First-principles data

Sc3P2S (#71) was studied in GGA-PBEsol, where its resistivity of a square wire of width 8 nm at 300 K equals 24.3 μΩ cm. BiSn5Rh6 (#143) was studied in r²SCAN, where its average volume per atom equals 18 A^3/atom. Within Meep, on r2SCAN, Be2Mn (#194) is found to have a photomask dense-line image contrast of 96.4 % and a reticle-induced offset in best focus between two pitches of 6.3 nm. Hf3B2O (#156) was studied in r²SCAN, where its enthalpy of formation equals -1.4 eV atom⁻¹. TiBaSb (#129) was studied in r²SCAN, where its crystallographic density D_x equals 4.89 g/cm³, its energy relative to competing phases equals 163 meV per atom, its cohesion energy equals 3.85 eV atom⁻¹ and its density of states at the Fermi level equals 0.24 per eV per atom. The (10-10) surface of MoV3N4 (#187) was studied in r²SCAN, where its surface energy equals 2.9 J/m^2. Within PBEsol, from the optical spectrum, TiZr2Lu5N8 (#12) (wavelength: 555, thickness: 200) is found to have a Drude plasma frequency of 5.41 eV. alpha-trimagnesium diantimonide was studied in AMSET without the carriers' screening of phonons (r2SCAN's bands fitted to HSE06's, with spin-orbit coupling), where its fraction of electron scattering due to polar phonons in the pure crystal at 300 K equals 95 %, its ratio of the maximum n-type power factor along the best axis to the worst-axis power factor at the same carrier concentration (AMSET, 300 K) equals 1.0, its AMSET power factor at 300 K and optimal electron doping along the most favourable axis equals 21.9 μW/(cm K²), its AMSET n-type conductivity at 300 K for n = 10¹⁹ cm⁻³ equals 253 S/cm and its electron drift mobility μ computed using AMSET at a carrier density of 10¹⁹ cm⁻³ and 300 K equals 158 cm²/(V s). Within Boltzmann equation in r2SCAN, with Rh's mass set to 27, TaRhO4 (#109) (temperature: 300, mass of: Rh, mass: 27.0) is found to have a Tr(κ_ph)/3 at T = 300 K from the phonon Boltzmann equation at the r2SCAN level, with one atomic species assigned a different mass of 14.93 W/mK, a maximum directional κ_L at 300 K from the r2SCAN phonon Boltzmann transport equation with one element's mass modified of 15.01 W/mK, a lattice thermal conductivity along the least conductive direction at 300 K (BTE, r2SCAN, one element's atomic mass modified) of 14.89 W/mK, a ratio of maximum to minimum directional lattice thermal conductivity at 300 K from the Boltzmann transport equation with r2SCAN and an altered atomic mass for one element of 1.01, an isotopically pure average lattice thermal conductivity at 300 K (r2SCAN, BTE, one element's mass changed) of 14.94 W/mK and an average phonon linewidth-to-frequency ratio at 300 K from the r2SCAN Boltzmann transport equation with the mass of one element modified of 1.08 %. Pt2PdTa (#139) was studied in linear response in PBEsol, with spin-orbit coupling, where its λ with SOC equals 0.18. LiV2O4 (Fd-3m) was studied in r²SCAN (remark: only rough, in a semimetal), where its principal plasma energy ratio ħω_p,mid/ħω_p,max equals 1. Within r2SCAN+rVV10, SnAu4 (#166) (remark: with spin-orbit coupling) is found to have an energy relative to competing phases of 117 meV per atom.